{"formula": "hydroxylated wurtzite ZnO(10-10), with 3.0 terminal OH, 3.0 bridging OH and 3.0 H2O per nm²", "case": "C atom (in C9H24HfN3; bonded to 3 H and N; 2.5 Å above the adsorbate-free surface's top heavy atom) of the adsorbed product of the step O-H* + Hf(NEtMe)4 → O-Hf(NEtMe)3* + HNEtMe, coverage 0.75 per nm²", "xc": "r²SCAN ΔSCF on r²SCAN+rVV10 geometries", "remark": "not checked against measurements; the product may have lower forms", "C 1s core-level shift (CLS) vs. C bonded to 3 H and N in gas-phase TEMAH, averaged over 4 such atoms [eV]": -0.61, "initial-state part of the C 1s shift relative to C bonded to 3 H and N in gaseous Hf(NEtMe)4, a mean over 4 such atoms [eV]": 0.17, "final-state effect on the carbon 1s binding-energy shift relative to carbon bonded to 3 H and N in gas-phase Hf(NEtMe)4, averaged over 4 such sites [eV]": -0.78}
{"formula": "the reaction CH3CH2I* → CH2CH2I* + H* on Ru(0001) precovered with 1.3 cod per nm²", "case": "1.59 nm² cell, cod: 1,5-cyclooctadiene", "xc": "RPBE//rev-vdW-DF2", "remark": "any barrier to entering the layer is left out; the saddle is mainly another motion than the bond's breaking; a reactant or product has no intact minimum; further bonds break past the saddle", "E_TS − E(gas-phase reactant) [eV]": -0.04}
{"formula": "stannic oxide (SnO₂)", "sg": "P4₂/mnm", "case": "rutile-type lattice, shear plane (010), shear direction [001], with relaxation of all other stresses", "xc": "GGA-PBEsol", "true stress in shear at 21% strain [GPa]": 15.1, "true stress in shear at 24.5% strain [GPa]": 16.6, "true stress in shear at 28% strain [GPa]": 17.8, "true stress in shear at 31.5% strain [GPa]": 18.9, "true stress in shear at 35% strain [GPa]": 19.8, "true stress in shear at 38.5% strain [GPa]": 20.5}
{"formula": "amorphous In-Ga mixed oxide with a molar In-to-Ga ratio of 1:2", "case": "O atom (bonded to 2 In and 1 Ga; 2.87 Å from the defect) at an O vacancy with two H 3.5 and 4.1 Å away (charge 0; as two H on metals; the missing O was bonded to 1 In and 2 Ga; the metals nearest to the vacant site are Ga at 2.0 Å, In at 2.0 Å, Ga at 2.3 Å, In at 3.0 Å and In at 3.5 Å)", "xc": "HSE06 on r²SCAN geometries", "remark": "such values missed their lab check; a learned potential made the glass", "¹⁷O C_Q [MHz]": 5.56}
{"formula": "zirconium boride (ZrB₂)", "sg": "P6/mmm", "case": "sodium diffusion by exchange with a vacancy, Zr-site substitutional–vacancy pair, vacancy also on the Zr site", "xc": "RPBE on r²SCAN geometries", "remark": "the same calculation in r2SCAN missed its lab check; may not be converged with the cell's size; a lower, disordered structure isn't counted", "Q at fixed vacancy concentration [eV]": 5.23}
{"formula": "a CuInP2S6-type monolayer of CuBiP2Se6", "case": "in a form that is antipolar, with alternate rows of cells reversed, on the polar form's lattice", "xc": "r²SCAN+rVV10", "remark": "not checked against measurements", "relative energy (polar phase taken as zero) [meV per 10-atom cell]": -30.9}
{"formula": "amorphous In-Ga-Zn oxide (In:Ga:Zn = 4:2:3)", "case": "O atom (neighbours Ga at 1.86 Å (which has 4 O), Zn at 1.92 Å (4 O), Zn at 2.05 Å (5 O); 2.64 Å from the defect) at an O vacancy with one H 2.7 Å away (charge -1; as H on metal; the missing O was bonded to 1 In, 1 Ga and 1 Zn; the metals nearest to the vacant site are Zn at 1.8 Å, In at 1.8 Å, In at 2.8 Å, In at 2.9 Å and Ga at 3.1 Å)", "xc": "LAK on r²SCAN geometries", "remark": "such values missed their lab check; a learned potential made the glass; metals trap two of the electrons, and in HSE06 such forms are almost never as stable as charge +1; the sign means little, as η is near 1", "¹⁷O C_Q [MHz]": 5.09, "quadrupolar asymmetry parameter η_Q": 0.91}
{"formula": "Si(111), with one H on each top Si atom", "case": "C atom (in C3H7O; bonded to H, O and 2 C) of reacted acetone (turned into C3H7O (with H from the slab, on Si)), coverage 0.87 per nm²", "xc": "HSE06 ΔSCF on r²SCAN+rVV10 geometries", "remark": "other products may be lower", "C 1s BE (vs. E_vac of the adsorbate-free surface, one-point calibration to experiment) [eV]": 291.01}
{"formula": "gallium(III) nitride (GaN)", "case": "(Mn_Ga–B_Ga) defect complex, charge +2, Cs symmetry, local vibrational mode: the 4th highest of 8 found about its light atoms, mostly of atoms other than the defect's B, in a phonon gap", "xc": "r²SCAN", "remark": "its lab check passed, but had no case like this", "harm. freq. [cm-1]": 503, "harmonic wavenumber after ¹⁴N → ¹⁵N isotope substitution at an N site 1.53 Å from the defect B atom [cm-1]": 494}
{"formula": "niobium subnitride (Nb₂N)", "sg": "P-31m", "case": "beryllium diffusion by exchange with a vacancy, Nb-site substitutional–vacancy pair, vacancy also on the Nb site", "xc": "PBEsol on r²SCAN geometries", "remark": "not checked against measurements", "solute–vacancy binding enthalpy at 0 K (positive when the pair is bound) [eV]": 0.30}
{"formula": "HfC", "sg": "Fm-3m", "case": "Mn migration by the vacancy mechanism, on C's site, paired with a vacancy of C", "xc": "PBEsol on r²SCAN geometries", "remark": "the same calculation in r2SCAN missed its lab check", "Q at fixed vacancy concentration [eV]": 2.09}
{"formula": "α-cristobalite SiO₂(101) surface with 4.9 single silanol groups per nm²", "case": "band of the Hf-O stretch of OH bonded to Hf (mixed with the bend of OH bonded to Hf; the higher in wavenumber of 2 such; one mode per cell) at the reacting site before the step Hf-O-H* + HfCl4 → Hf-O-HfCl3* + HCl (earlier: HfCl4 binds at O-H and loses Cl as HCl, then H2O replaces the grafted group's Cl with OH, releasing HCl (three times)), supercell cross-section 1.6 nm²", "xc": "r²SCAN+rVV10", "mean length of the bonds involved in the stretch [Å]": 1.987, "Cartesian force constant of the bonded pair projected onto the bond axis [eV/Å²]": 17.2}
{"formula": "cubic diamond (carbon)", "case": "Mgᵢ center, in the q = -2 charge state", "xc": "HSE", "remark": "from a small supercell, whose images affect the defect strongly", "d_NN(Mg–C) [Å]": 1.80, "bond-stretching force constant k between Mg and its nearest C neighbor [eV/Å²]": 25.4, "separation of magnesium from its 2nd nearest neighbouring carbon atom [Å]": 1.82, "Mg–C stretching force constant for the 2nd nearest C atom [eV/Å²]": 24.9, "interatomic distance r(Mg–C) to the 3rd closest C atom [Å]": 1.85, "Mg–C stretching force constant for the 3rd nearest C atom [eV/Å²]": 21.9}
{"formula": "an O vacancy near the interface of SiO2 on relaxed Si0.25Ge0.75(001)", "case": "0.0 Å into the amorphous SiO2 from interface 1, at a site bonded to 2 Si", "xc": "TASK", "remark": "one site in one model; shallow levels aren't counted", "stable charge from the valence band maximum to the conduction band minimum of Si₀.₂₅Ge₀.₇₅ [e]": 0.00}
{"formula": "reaction Ni(dmap)2* → Ni(dmap)* + dmap* on Ni/Si-terminated NiSi(111) precovered with 2.6 Si per nm²", "case": "1.54 nm² cell, dmap: 1-dimethylamino-2-propoxide", "xc": "harmonic transition-state theory on optB88-vdW//rev-vdW-DF2", "remark": "the same calculation in rev-vdW-DF2 missed its lab check on clean surfaces' barriers; the path may rise further; only an estimate, as no saddle converged; may be too fast, as any rise to the separated fragments isn't counted", "log10 of the forward rate constant in s⁻¹ at 200 °C": 10.8, "log10 of the forward rate constant in s⁻¹ at 300 °C": 11.1, "log10 of the forward rate constant in s⁻¹ at 400 °C": 11.2, "log10 of the reactive sticking probability at 300 °C": 0.0}
{"formula": "molybdenum (Mo)", "sg": "Im-3m", "case": "random substitution of molybdenum by sulfur, defect-to-lattice-site ratio 6.0:100", "xc": "r²SCAN on PBEsol geometries", "electronic density of states at the Fermi energy, N(E_F) [states/(eV atom)]": 0.60}
{"formula": "rock salt Al0.67Sc0.33N with C on 4.17% of the anion sites and O on 4.17% of the anion sites", "case": "fully relaxed Al₃₂Sc₁₆C₂N₄₄O₂ supercell, one special quasi-random structure", "xc": "HSE06 on r²SCAN+rVV10 geometries", "remark": "not checked against measurements", "E_VBM − E_VBM(wurtzite), aligned at the anions [eV]": 0.61, "LUMO level relative to the wurtzite phase's LUMO, aligned at the anions [eV]": -0.69}
{"formula": "N replacing O near the interface of an amorphous Al₂O₃ layer on amorphous InGaZnO₄", "case": "0.4 Å from interface 2 in a-Al₂O₃, coordinated by 2 Al and 2 In", "xc": "r²SCAN", "remark": "one site in one model; includes a wider rearrangement of the stack; the same calculation in HSE06 missed its lab check", "U_eff (q = +1) [eV]": -0.15, "U_eff (q = 0) [eV]": -0.02}
{"formula": "short-circuited HfN(111)/ZnO(0001)/HfN(111) capacitor with a wurtzite film and Hf-terminated electrodes", "case": "thickness 8 cation planes, NaCl-type HfN strained to the film, monodomain", "xc": "HSE06 band edges on the r²SCAN+rVV10 line-up", "remark": "this method missed its lab check; an interface reacted; sensitive to the k-mesh; a band edge is near the Fermi level in r2SCAN+rVV10, so carriers may spill into the film", "electron Schottky barrier height with polarization pointing away from the interface [eV]": 0.37, "n-type SBH (polarization into the interface) [eV]": 0.20, "hole Schottky barrier height with polarization pointing away from the interface [eV]": 2.18, "E_F − E_V at the interface that the polarisation points towards [eV]": 2.35}
{"formula": "extra Rh atom in low-density amorphous SiO₂", "case": "charge +2 e, most stable site in each amorphous cell, cell-averaged", "xc": "r²SCAN", "remark": "the glass is a bond-switching model", "QTAIM charge of Rh [e]": 1.14, "total spin moment of the cell [μB]": 1}
{"formula": "Ga,F-codoped polar orthorhombic Hf₀.₅Zr₀.₅O₂ (Pca2₁) with Ga on 3.12% of cation sites and F on 1.56% of anion sites", "case": "fully relaxed (zero stress), one Zr₁₆Hf₁₅GaO₆₃F SQS realization, single ferroelectric domain, Voigt axes 1 ∥ long lattice vector and 3 ∥ P counted from fluorite", "xc": "HSE", "remark": "not checked against measurements", "elastic tensor component C11 [GPa]": 341, "elastic tensor component C22 [GPa]": 402, "elastic tensor component C33 [GPa]": 403, "elastic tensor component C23 [GPa]": 130, "elastic tensor component C13 [GPa]": 96, "elastic tensor component C12 [GPa]": 128}
{"formula": "iridium (Ir)", "sg": "Fm-3m", "case": "cleavage fracture on a (111) plane decorated with P_Ir substitutional defects, 3.91 P atoms/nm² (1 per 4 primitive surface cells), charge-neutral supercell, cleaved between atomic layers 2.22 Å apart", "xc": "r²SCAN+rVV10 on r²SCAN geometries", "remark": "the same calculation in r2SCAN missed its lab check", "change in relaxed ideal work of fracture per P atom (energy at the new surface minus that in the bulk, negative if embrittling) [eV]": -1.50, "relaxed (W_sep − W_sep,pure)/W_sep,pure [%]": -15.9}
{"formula": "gas-phase dissociation SnH3(NEt2) → SnH2(NEt2) + H", "xc": "CCSD(T)//ωB97X-D3(BJ)", "remark": "not checked against measurements", "bond dissociation energy (BDE) at 0 K [eV]": 3.04}
{"formula": "hydroxylated hexagonal La2O3(0001), with 10.0 OH per nm²", "case": "reaction OH* + phenol → OPh* + H2O (surface group's replacement), 1.20 nm² cell", "xc": "r²SCAN+rVV10", "remark": "the saddle covers only a later part of the step", "ΔE_ZPE of the barrier from an intermediate [eV]": 0.02, "zero-point energy correction to the transition-state energy relative to the separated reactants [eV]": -0.07}
{"formula": "non-crystalline In–Ga–Zn oxide with [In]:[Ga]:[Zn] = 2:2:1", "case": "O atom (neighbours Ga at 1.86 Å (which has 4 O), Ga at 1.90 Å (5 O), In at 2.14 Å (6 O)), undefected host, quenched structure no. 6, broadening width 1 eV, energies corrected to reproduce the experimental peak in ZnO", "xc": "r²SCAN with a full core hole", "remark": "such values missed their lab check; a learned potential made the glass", "leading-edge position of the O K-edge XAS at σ_abs = 0.25 Mb [eV]": 532.34, "intensity-weighted mean energy of the O K-edge absorption (528–548 eV) [eV]": 538.81, "O K-edge XAS peak position (1st of 3 peaks) [eV]": 534.2, "absorption peak position E_peak at the O K edge (peak 2 of 3) [eV]": 537.5, "O K-edge XAS peak energy E_peak (3rd of 3) [eV]": 545.4}
{"formula": "the reaction Ta((CH3)3CN)(N(CH3)2)3(NH3)* → Ta((CH3)3CN)(N(CH3)2)3* + NH3* on N-terminated ε-TaN(10-11)", "xc": "harmonic transition-state theory on r²SCAN+rVV10//rev-vdW-DF2", "remark": "the same calculation in rev-vdW-DF2 missed its lab check on barriers; a pose with a barely broken bond is lower", "log10 of the forward rate constant in s⁻¹ at 200 °C": 10.2, "log10 of the forward rate constant in s⁻¹ at 300 °C": 10.8, "log10 of the forward rate constant in s⁻¹ at 400 °C": 11.2}
{"formula": "Hf(NH₃)I on the mixed hafnium/nitrogen-terminated HfN (100) surface", "xc": "optB88-vdW//rev-vdW-DF2", "remark": "the same calculation in rev-vdW-DF2 missed its lab check", "formation energy ΔE_f with respect to solid hafnium and gaseous HI, NH₃ and H₂ [eV]": -2.19}
{"formula": "zinc-blende Si₀.₅Ge₀.₅", "sg": "F-43m", "case": "Ta_Si center, an ordered alloy, charge -1, spin 1, about Td symmetry, nucleus: Ta with 4 Ge at 2.52 Å, part of the defect and with the most spin", "xc": "DD-PBE0 on HSE06 geometries", "remark": "transition-metal guests' couplings missed their lab check; the orbital term is left out, and may be large; the isotropic part lacks core polarization", "axial component b of the ¹⁸¹Ta hyperfine tensor (A∥ = A_iso + 2b) [MHz]": 0.00}
{"formula": "bare Cu(100)", "case": "C atom (bonded to 3 H and N; one of 2 alike) of intact adsorbed SiMe3(NMe2), coverage 0.99 per nm²", "xc": "PBEsol ΔSCF on r²SCAN+rVV10 geometries", "remark": "not checked against measurements", "core-level C 1s binding-energy shift (relative to C bonded to 3 H and N in gaseous SiMe3(NMe2), after adding the adsorbate-free surface's work function) [eV]": -0.86}
{"formula": "one Sc interstitial in porous carbon-doped oxide (SiCOH) with a methyl-to-Si ratio of 2/3", "case": "charge 0 e, most stable site in each amorphous cell, cell-averaged", "xc": "r²SCAN", "remark": "the glass is a bond-switching model", "QTAIM charge of Sc [e]": 1.92, "total spin moment of the cell [μB]": 1}
{"formula": "vacancy-compensated La-doped Pca2₁ HfO₂, La on 12.5% of cation sites and vacancies on 3.12% of O sites", "case": "epitaxially strained to the (001) plane of the polar phase at -2% biaxial strain, in its own lowest-energy orientation, single Hf₂₈La₄O₆₂ SQS", "xc": "r²SCAN", "remark": "not checked against measurements; the polar phase is strongly distorted", "total energy relative to the ferroelectric orthorhombic (Pca2_1) film [meV per formula unit]": -21.1}
{"formula": "AlH(CH₃)₂···CH₃CH₂OH precursor complex on the gas-phase protolysis pathway to AlH(CH₃CH₂O)(CH₃) + CH₄", "case": "multiplicity: singlet", "xc": "ωB97X-D3(BJ)", "separation of the hydrogen and carbon atoms between which the reaction forms a bond [Å]": 2.72, "Mayer bond order of the H–C bond formed in the reaction": 0.00}